Computed values

| compound | space group | system | functional | remark | principal ⁶⁹Ga hyperfine value (smallest in size) [MHz] | principal ⁶⁹Ga hyperfine value (middle in size) [MHz] | principal ⁶⁹Ga hyperfine value (largest in size) [MHz] |
|---|---|---|---|---|---|---|---|
| wurtzite GaN | - | W interstitial defect, charge +1, spin 1/2, about Cs symmetry, nucleus: Ga with 4 N at 1.93 to 1.96 Å, 4.01 Å from the atom with the most spin, mean of 2 alike | hybrid DFT (HSE06) | the isotropic part lacks core polarization | -6.99 | -9.01 | -9.87 |
| zinc-blende GaP | F-43m | Si on Ga's site next to interstitial H, charge +1, spin 1/2, about C3v symmetry, nucleus: Ga with 4 P at 2.35 to 2.36 Å, 5.68 Å from the atom with the most spin, mean of 3 alike | hybrid DFT (HSE06) | this charge is never the stable one; the isotropic part lacks core polarization | 28.6 | 28.7 | 35.3 |
| ZB GaAs | - | W interstitial defect, charge +2, spin 1, about C3v symmetry, nucleus: Ga with 4 As at 2.44 to 2.50 Å, 4.69 Å from the atom with the most spin, mean of 3 alike | hybrid DFT (HSE06) | the isotropic part lacks core polarization | -8.23 | -8.59 | -9.90 |
| β-Ga2O3 | C2/m | Be on Ga's site next to In on Ga's site, charge +1, spin 1, on the Ga site with 4 O at a mean 1.84 Å and the Ga site with 6 O at a mean 2.00 Å, about C1 symmetry, nucleus: Ga with 6 O at 1.91 to 2.16 Å, 2.16 Å from the atom with the most spin | hybrid DFT (HSE06) | the isotropic part lacks core polarization | -16.5 | -17.1 | -17.7 |